Task: estimate the SCAN result for monoclinic CrAlB3 (space group #8) (biaxial ε_∥ = -1%, (001) plane).
Answer: calculated bandgap energy 0.00 eV

Q: What does HSE06 give for tetragonal Cd2HgSe3 (space group #119)?
A: The calculated bandgap energy is 0.94 eV.